{"compound": "La4SnSe3 (lanthanum tin selenide)", "space_group": "#139", "method": "HISS", "lowest q = 0 optical phonon frequency ν_opt (minus sign if imaginary) [cm-1]": 69.44}
{"compound": "NaCl-type indium(II) selenide", "system": "+0.75% equibiaxial strain in (001)", "method": "PBEsol", "lowest q = 0 optical phonon frequency ν_opt (minus sign if imaginary) [cm-1]": 90.91}
{"compound": "Mo-Cu-Al compound MoCu2Al", "space_group": "#194", "method": "PBEsol", "lowest q = 0 optical phonon frequency ν_opt (minus sign if imaginary) [cm-1]": 112.3}
{"compound": "InCu2Sb (indium copper antimonide)", "space_group": "#166", "method": "PBEsol", "lowest q = 0 optical phonon frequency ν_opt (minus sign if imaginary) [cm-1]": 80.81}